Simulation summary

Cs2KAsF6 (Fm-3m) by PET-MAD-S 1.6 (machine-learned potential) => longitudinal sound velocity v_l (polycrystalline) 3.787 km/s, polycrystalline transverse sound velocity 2.057 km/s, Debye temperature from elastic wave velocities 253.2 K
Ba2TeSe (P4/mmm, #123) by GW (G₀W₀@HSE06) => theoretical lowest direct bandgap 2.178 eV
C7H3IN4 (P21, #4), under 3 GPa by GLLB-SC => conduction-band effective mass 3.66 m_e
Pd2FeCo (Imm2), on the lattice of Mn2FeCo by HSE06 => theoretical energy gap 0.0 eV
KPH (P1, #1), ε_[100] = +1.5%, uniaxial by PBEsol => conduction-band effective mass 0.49 m_e
Pt7AlGe2 (I4/mmm) by r2SCAN+rVV10 => DOS near E_F (about ±0.2 eV) 0.417 states/eV per atom
C6H9N3S2 (P21), +1.5% biaxial strain in the (001) plane by DD-r2SCANH => theoretical energy gap 4.2 eV
Pb3Au2Zn2P4 (lead gold zinc phosphide) (P-3m1, #164) by PET-OMat-S (machine-learned potential) => G_VRH 23.94 GPa, Hill-averaged Young's modulus 63.94 GPa, C11 106.5 GPa, C12 55.98 GPa, C13 47.85 GPa, C33 77.04 GPa